Calculated properties

With r2SCAN + Boltzmann transport with a constant mean free path, we obtain for SrAu2Sn2 in P4/nmm (r2SCAN structure) (remark: this method missed its lab check) a normal Hall coefficient at 295 K (low field along a, negative for n-type conduction) of 5.05 ×10⁻¹⁰ m³/C, an ordinary Hall coefficient R_0 in the low-field limit (T = 295 K, H ∥ c, negative for electrons) of -1.68 ×10⁻¹⁰ m³/C and a directionally averaged low-field Hall coefficient R_0 at T = 295 K of 2.81 ×10⁻¹⁰ m³/C. Calculations on the gas-phase reaction SiCl(CH3)3 + cyclo[OSiH2OSiH2] → Si(CH3)3(OSiH2OSiH2Cl) (second reactant: a molecular model of a siloxane ring of two Si; surface modeled: silica) with ωB97M-V//ωB97X-D3(BJ) (remark: not checked against measurements) yield a Δ‡H at 298 K (singlet PES, referenced to separated reactants) of 66.0 kJ mol⁻¹.